Simulation summary

According to DFT (r2SCAN), CaCl6GeIn2 [R3] has an average electron effective mass of 0.91 m0.
At the GFN1-xTB (tight binding) level, the titanium selenide TiSe3 [Cmcm] shows an electronic density of states near the Fermi level (within about 0.2 eV) of 0.226 states/eV per atom.
According to PBEsol+SOC, CoNi5Cu4 intermetallic [P4/mmm] has a net magnetic moment μ of 0.30 μB per atom.
According to hybrid DFT (HSE06), BiMnNO [P4/nmm] (12 GPa) has a net magnetic moment μ of 0.82 μB per atom.
According to DFT-PBEsol, the titanium niobium chromium nitride Ti2Nb3CrN6 [P3m1] has a mean atomic volume of 9.8 Å3/atom.
At the hybrid DFT (HSE06) level, the cesium rhodium nickel sulfide Cs2Rh2NiS4 [Cmme] ((001)-plane biaxial strain: -1.6%) shows a maximum first-shell Cs–neighbour separation r_max of 4.141 Å.
According to BEEF-vdW, Al3As3InSb [Pmm2] has a reciprocal of the direction-averaged inverse hole effective mass of 0.148 m0, a VRH shear modulus G of 32.55 GPa, a Hill Young's modulus E_H of 81.78 GPa, a polycrystalline Poisson's ratio ν (Hill average) of 0.256 and an empirically predicted hardness H_V of 4.915 GPa.
At the DFT-PBEsol level, AlPd6Te [P4/mmm] shows a mean atomic volume of 15.2 Å3/atom.
At the revPBE0 level, the rubidium potassium niobium oxide Rb2KNb3O9 [P3m1] shows a strong-absorption edge at α = 10 × 10⁴ cm⁻¹ of 5.745 eV, a power reflection coefficient at 589 nm of 12.38 %, an index of refraction at 589 nm of 2.086, an extinction coefficient k at 589 nm of 0.000, an index of refraction at 193 nm of 2.970 and an extinction coefficient k at 193 nm of 1.069.
At the MEAM (force field) level, tetrataenite (FeNi) (uniaxial strain ε = +0.75% along [110]) shows an elastic strain energy of 0.167 meV/atom and an applied uniaxial stress (σ > 0 for tension) of 0.624 GPa.
At the rSCAN level, Li3NiO2 [P42/mnm] shows a largest local magnetic moment (spin contribution) of 0.866 μB.
According to hybrid DFT (HSE06), HfNiGa intermetallic [P-62m] has an electronic density of states near the Fermi level (within about 0.2 eV) of 0.184 states/eV per atom.
At the DFT-PBEsol level, BaWSe3 [Pm-3m] shows a compression modulus of 86 GPa.
According to r2SCAN+rVV10, BaSr2CaHf2Ti2O12 [R3m] (remark: doubtful: it includes the strain energy of another functional's geometry) has an E_f of -3.64 eV per atom.
At the r2SCAN+rVV10 level, Cr2MoTe6 [C2/m] (remark: doubtful) shows an electronic density of states near the Fermi level (within about 0.2 eV) of 0.401 states/eV per atom, a spin polarization ratio near the Fermi energy of -7.69 % and a largest local magnetic moment (spin contribution) of 2.958 μB.
According to DFT (LDA), the yttrium manganese iron silicide YMnFeSi2 [F222] has an electronic density of states near the Fermi level (within about 0.4 eV) of 0.858 states/eV per atom, a spin polarization ratio near the Fermi energy of -31.28 % and a largest local magnetic moment (spin contribution) of 1.673 μB.